formula; space group; system; functional; remark; result
Ba2SeS; P4/mmm; +3.6% biaxial strain in the (001) plane; DFT (PBE); -; "strain energy per atom 23.22 meV per atom; average of the two in-plane principal stresses (tension taken as positive) 2.644 GPa"
Cs2Sn2Br3I3; Cmmm; -1.5% uniaxial strain along [100], other dimensions held; DFT (PBEsol); -; "strain energy per atom 1.444 meV per atom; uniaxial stress σ (positive in tension) -0.751 GPa"
Mg4S2SeTe; P3m1; -3% biaxial strain in the (0001) plane; DFT (PBE); -; "strain energy per atom 13.13 meV per atom; average of the two in-plane principal stresses (tension taken as positive) -2.715 GPa"
zinc blende CdO; -; (110) biaxial strain, ε = -1%; DFT (PBE); -; "strain energy per atom 1.218 meV per atom; average of the two in-plane principal stresses (tension taken as positive) -1.088 GPa"
Ge7Si5; P3m1; (10-10) biaxial strain, ε = -3%; PET-OMAD-S (machine-learned potential); -; "strain energy per atom 19.76 meV per atom; average of the two in-plane principal stresses (tension taken as positive) -5.051 GPa"
ordered CdS0.25Se0.25Te0.5; P3m1; (0001) biaxial strain, ε = +1.5%; r2SCAN meta-GGA; -; "strain energy per atom 2.842 meV per atom; average of the two in-plane principal stresses (tension taken as positive) 1.096 GPa"
ordered Hf0.5Zr0.5N; P4/mmm; (001) biaxial strain, ε = +1.6%; MACE-MPA-0 (machine-learned potential); -; "strain energy per atom 9.791 meV per atom; average of the two in-plane principal stresses (tension taken as positive) 7.893 GPa"
hafnium chloride HfCl4; P2/c; +2% [100] uniaxial strain, lateral dimensions fixed; PET-MAD-S 1.6+D3(BJ) (machine-learned potential); -; "strain energy per atom 0.599 meV per atom; uniaxial stress σ (positive in tension) 0.326 GPa"
Au-Zn compound Au7Zn; P2/m; +1.5% [010] uniaxial strain; MACE-MPA-0 (machine-learned potential); -; "strain energy per atom 0.343 meV per atom; uniaxial stress σ (positive in tension) 0.388 GPa"
ZnHgI4; P-4m2; -2.4% uniaxial strain along [100], other dimensions held; DFT-LDA; -; "strain energy per atom 2.853 meV per atom; uniaxial stress σ (positive in tension) -1.104 GPa"
ordered InTe0.375Se0.375S0.25; P3m1; sheared by +3.6% between the [11-20] and [0001] axes; PBE+D3(BJ); -; "strain energy per atom 1.115 meV per atom; shear stress τ 0.309 GPa"
Pt-Cu compound PtCu5; Cmmm; +2% [001] uniaxial strain; PET-OMAD-S (machine-learned potential); -; "strain energy per atom 1.392 meV per atom; uniaxial stress σ (positive in tension) 1.915 GPa"
ordered Zr0.5Ti0.5S1.5Se0.5; P3m1; sheared by +1.8% between the [1-100] and [0001] axes; r²SCAN+D3(BJ); -; "strain energy per atom 0.274 meV per atom; shear stress τ 0.237 GPa"
Fe-Cd compound FeCd13; C2/m; +3% [010] uniaxial strain, lateral dimensions fixed; DFT (PBEsol); doubtful; strain energy per atom 3.542 meV per atom
ordered Sn0.5Ge0.5O2; Cmmm; +2% [001] uniaxial strain; DFT (PBE); -; "strain energy per atom 3.920 meV per atom; uniaxial stress σ (positive in tension) 5.644 GPa"
CuAu-ordered GaSb0.5As0.5; P-4m2; (100) biaxial strain, ε = +0.8%; optB88-vdW; -; "strain energy per atom 1.156 meV per atom; average of the two in-plane principal stresses (tension taken as positive) 0.862 GPa"
AlAsGa2Sb2; P3m1; (0001) biaxial strain, ε = +1%; DFT (PBEsol); -; "strain energy per atom 1.995 meV per atom; average of the two in-plane principal stresses (tension taken as positive) 1.173 GPa"
ordered PdGe0.5Si0.5; P21; (001) biaxial strain, ε = -2.4%; PET-OMat-S (machine-learned potential); -; "strain energy per atom 1.260 meV per atom; average of the two in-plane principal stresses (tension taken as positive) -0.517 GPa"
wurtzite InN; P63mc; (0001) biaxial strain, ε = +1.5%; GFN1-xTB (tight binding); -; "strain energy per atom 3.192 meV per atom; average of the two in-plane principal stresses (tension taken as positive) 1.935 GPa"
ordered In1.5Al0.5O3; R3; (10-10) biaxial strain, ε = -2%; SevenNet-0 (machine-learned potential); -; "strain energy per atom 7.299 meV per atom; average of the two in-plane principal stresses (tension taken as positive) -4.919 GPa"
CdZnW2O8; P2; +1.6% biaxial strain in the (100) plane; PBEsol+U; -; "strain energy per atom 3.662 meV per atom; average of the two in-plane principal stresses (tension taken as positive) 3.309 GPa"
titanium tin sulfide TiSnS4; -; two-dimensional crystal, in-plane strain: +1.5%, biaxial; DFT (PBE); -; "strain energy per atom 3.969 meV per atom; mean in-plane stress (σxx + σyy)/2 (negative in compression) 1.135 N/m"
zinc-blende BP; F-43m; +1.2% biaxial strain in the (110) plane; GFN1-xTB (tight binding); -; "strain energy per atom 4.208 meV per atom; average of the two in-plane principal stresses (tension taken as positive) 4.601 GPa"
CrB-type SiSr; -; (100) biaxial strain, ε = +2.4%; PET-OMAD-S (machine-learned potential); -; "strain energy per atom 7.977 meV per atom; average of the two in-plane principal stresses (tension taken as positive) 1.849 GPa"